DFT results

triclinic potassium iron palladium iodide (KFe2PdI8) in P-1 by r2SCAN+U+rVV10 => energy above the convex hull 85 meV atom⁻¹, density 4.79 g/cc, formation energy E_f calculated with spin–orbit coupling (SOC) -0.473 eV/atom
ilmenite-type MnGeO3 in R-3 by r2SCAN+U shifted to the HSE06 gap => ordinary index no at 589 nm (E ⊥ c) 1.97, refractive index at 589 nm for light polarized along c 1.95 [expt.: MnGeO3 (orthopyroxene (enstatite type), Pbca): refractive index 1.826 (single crystal, at 589 nm, least principal value), refractive index 1.834 (single crystal, at 589 nm, greatest principal value)]